Simulation summary

formula, theory, remark, n-type Schottky barrier [eV], p-type Schottky barrier [eV]
TiSi on ZnSe(001), r²SCAN with HSE06 band edges, this method failed a lab check: a barrier's change between two contacts on one III–V crystal; this method failed a lab check: a barrier's change between two nitrides or other such compounds on Si or Ge, 0.49, 1.80